## tetragonal ordered Ta0.5Nb0.5Cl4 in P422, #89
PBEsol results
mass density: 3.275 g/cc
average distance from each atom to its closest neighbor: 2.514 Å
cell parameter along the c axis: 5.716 Å
mean distance d_avg of the 5 nearest atoms from the Cl site: 2.827 Å

## orthorhombic Sr2TiSnO6 in Pmm2, #25
PBE results
mass density: 5.543 g/cc
average distance from each atom to its closest neighbor: 2.110 Å
cell length a: 4.027 Å
b-axis length: 8.009 Å
cell parameter along the c axis: 4.068 Å
mean distance d_avg of the 12 nearest atoms from the Sr site: 2.854 Å